Simulation summary

## HfZrO4 (HZO) (Pc), lanthanum-for-zirconium substitution complexed with a hydrogen interstitial, polar orthorhombic phase, Hf and Zr in alternate (001) planes, charge +1, spin 1/2, about C1 symmetry, nucleus: Zr with 7 O at 2.02 to 2.27 Å, 2.12 Å from the atom with the most spin
HSE06 results
remark: a lower, rearranged state exists; the isotropic part lacks core polarization
b(⁹¹Zr) (axial hf coupling, A∥ = a + 2b): -0.80 MHz

## monoclinic zirconia, tellurium-for-oxygen substitution, charge -1, spin 1/2, on the O site with 3 Zr at a mean 2.09 Å, about C1 symmetry, nucleus: Zr with 6 O at 2.11 to 2.26 Å and 1 Te at 2.60 Å, with the most spin
DD-PBE0 on HSE06 geometries results
remark: hardly checked against measurements for such a metal; the orbital term is left out, and may be large; the isotropic part lacks core polarization
b(⁹¹Zr) (axial hf coupling, A∥ = a + 2b): 11.1 MHz